DFT results

formula  space group  theory  magnetic moment per atom [μB per atom]
orthorhombic VCrB3  Cmcm, #63  r2SCAN  0.00
NiAl2O4  P1  r²SCAN+U  0.00
rhombohedral InSbF6  R-3, #148  r²SCAN+rVV10  0.00
MnFe3N4  P-4m2  r2SCAN  0.11